DFT results

gaseous MgCp2(OH2)⁺, doublet, cation of: aquabis(cyclopentadienyl)magnesium; ωB97X-D3(BJ); Hirshfeld charge on the Mg atom: 0.51 e; least positive Hirshfeld charge on one cyclopentadienyl ligand: -0.09 e; most positive Hirshfeld charge on one cyclopentadienyl ligand: 0.34 e; Hirshfeld charge on the aqua ligand: 0.24 e; Hirshfeld spin population on the Mg atom: 0.02; lowest Hirshfeld spin population on one cyclopentadienyl ligand: 0.15